DFT results

HSE06 hybrid DFT gives a neutral Ba interstitial in BaPbHf2O6 (Amm2) (30-atom cell, from the pure elements) (remark: doubtful: two programs disagree under PBEsol) a defect formation energy of 2.4 eV.

r2SCAN meta-GGA predicts that a neutral silicon antisite on the zirconium site (13-fold site) in Pt4Zr3Si4 (No. 71) (33-atom supercell, elemental reference states) has a defect formation energy of 4.1 eV.

MS1 predicts that a neutral Cu-on-Si antisite (site 1 of 2) in CuGaSi2O6 (R3) (40-atom cell, from the pure elements) (remark: doubtful: it includes the strain energy of another functional's geometry) has a defect formation energy of 3.9 eV.

r2SCAN+D3(BJ) gives the neutral zirconium vacancy (next to 6 S) in Zr2Hf3S6Se4 (No. 156) (45-atom supercell, elemental reference states) a defect formation energy of 7.8 eV.

DFT-LDA gives a neutral O interstitial in BaMg2Sb2 (C2/c) (40-atom cell, from the pure elements) (remark: doubtful: it includes the strain energy of another functional's geometry) a defect formation energy of -3.3 eV.

HSE06 hybrid DFT predicts that a neutral yttrium antisite on the gold site in AuYBa2O6 (No. 225) (40-atom supercell, elemental reference states) (remark: doubtful: it includes the strain energy of another functional's geometry) has a defect formation energy of -4.6 eV.

PBEsol+D3(BJ) predicts that a neutral As vacancy in CuIn2AsTe2 (I-4m2) (30-atom cell, from the pure elements) (remark: doubtful: it includes the strain energy of another functional's geometry) has a defect formation energy of 2.4 eV.

PET-MAD-S 1.6 (machine-learned potential) gives a neutral Ca-on-Mg antisite in Ca2MgZn3 (R-3m) (24-atom cell, from the pure elements) a defect formation energy of 0.8 eV.

MACE-MPA-0 (machine-learned potential) gives the neutral iridium vacancy in Ni4IrNb (No. 216) (24-atom supercell, elemental reference states) a defect formation energy of 2.5 eV.

r2SCAN meta-GGA gives the neutral selenium vacancy (next to 2 Mg and 2 Mn) in MnMg2Se3 (No. 8) (30-atom supercell, elemental reference states) (remark: not the ground state) a defect formation energy of 4.4 eV.

BEEF-vdW gives the neutral titanium vacancy (10-fold site) in Ir2Ti3Si3 (No. 63) (48-atom supercell, elemental reference states) (remark: doubtful: it includes the strain energy of another functional's geometry) a defect formation energy of 3.1 eV.

rMS-RPBEl gives a neutral hafnium antisite on the nickel site (site 3 of 3) in Ni9Hf2Y (No. 12) (36-atom supercell, elemental reference states) (remark: doubtful: it includes the strain energy of another functional's geometry) a defect formation energy of 0.9 eV.

GAM gives a neutral Ni vacancy (6-fold site) in Ti6Ni7 (R-3m) (52-atom cell, Ti-rich) (remark: doubtful: it includes the strain energy of another functional's geometry) a defect formation energy of 2.2 eV.

r2SCAN meta-GGA predicts that the neutral chlorine vacancy in AmCl3 (No. 176) (chlorine-rich, 24 atoms/cell) (remark: doubtful: it includes the strain energy of another functional's geometry) has a defect formation energy of 0.8 eV.

DFT-LDA predicts that neutral interstitial phosphorus in Ga4InP3As2 (No. 119) (30-atom supercell, elemental reference states) (remark: doubtful: it includes the strain energy of another functional's geometry) has a defect formation energy of 2.8 eV.

HSE06+D3(BJ) gives the neutral tellurium vacancy (site 5 of 6) in TaTe3 (No. 11) (tantalum-rich, 32 atoms/cell) (remark: doubtful: it includes the strain energy of another functional's geometry) a defect formation energy of 2.5 eV.

DFT (PBEsol) gives a neutral oxygen interstitial defect in TaW2VS8 (No. 156) (36-atom supercell, elemental reference states) (remark: doubtful: it includes the strain energy of another functional's geometry) a defect formation energy of 0.3 eV.

r2SCAN meta-GGA gives a neutral Rh-on-Au antisite (4-fold site) in Ca2RhAu3Ga4 (P-4m2) (30-atom cell, from the pure elements) a defect formation energy of -0.8 eV.

r2SCAN meta-GGA gives the neutral arsenic vacancy in ZrHfSbAs (No. 187) (32-atom supercell, elemental reference states) a defect formation energy of 4.7 eV.

GAM predicts that the neutral antimony vacancy (next to 1 Al, 2 Ga and 1 In) in AlGa4InSb6 (No. 3) (24-atom supercell, elemental reference states) (remark: doubtful: it includes the strain energy of another functional's geometry) has a defect formation energy of 1.6 eV.

HSE06 hybrid DFT predicts that a neutral Pt vacancy in Hf6PtSn (Pm-3) (32-atom cell, from the pure elements) (remark: doubtful: it includes the strain energy of another functional's geometry) has a defect formation energy of 5.8 eV.

PET-OMat-S (machine-learned potential) gives a neutral Te vacancy (site 4 of 5) in Cd2Zn3Te5 (Cm) (30-atom cell, from the pure elements) a defect formation energy of 2.6 eV.

OFR2 gives the neutral titanium vacancy (site 1 of 2) in NbTiN2 (No. 10) (24-atom supercell, elemental reference states) (remark: doubtful: it includes the strain energy of another functional's geometry) a defect formation energy of 2.4 eV.

r2SCAN meta-GGA gives neutral interstitial carbon in W4C3 (No. 166) (carbon-rich, 28 atoms/cell) a defect formation energy of 0.1 eV.

r2SCAN+D3(BJ)-ATM gives neutral interstitial oxygen in Hf2GeSiO8 (No. 65) (24-atom supercell, elemental reference states) a defect formation energy of 1.2 eV.

r2SCAN+D3(BJ)-ATM predicts that a neutral Ba vacancy in BaMg2S3 (Immm) (30-atom cell, from the pure elements) has a defect formation energy of 7.9 eV.

DFT (PBEsol) predicts that a neutral Fe vacancy (site 1 of 4) in MnFe15 (Pm-3m) (32-atom cell, Fe-rich) has a defect formation energy of 2.4 eV.

DFT (PBEsol) predicts that a neutral nitrogen antisite on the carbon site in Zr4Mg2CN (No. 164) (32-atom supercell, elemental reference states) has a defect formation energy of -2.1 eV.

DFT (PBEsol) predicts that a neutral zirconium antisite on the aluminum site (site 2 of 2) in Al3ZrHf12 (No. 123) (32-atom supercell, elemental reference states) has a defect formation energy of 1.6 eV.

MACE-MPA-0 (machine-learned potential) predicts that a neutral Fe vacancy (next to 4 Fe, 2 Ni and 6 Pt) in Fe6Pt5Ni (Immm) (36-atom cell, from the pure elements) has a defect formation energy of 1.4 eV.

r2SCAN meta-GGA gives a neutral molybdenum antisite on the palladium site in PdMoTi2 (No. 225) (32-atom supercell, elemental reference states) a defect formation energy of 1.4 eV.

vdW-DF gives a neutral hydrogen interstitial defect in Au2CaGe2 (No. 139) (25-atom supercell, elemental reference states) (remark: doubtful: it includes the strain energy of another functional's geometry) a defect formation energy of 0.9 eV.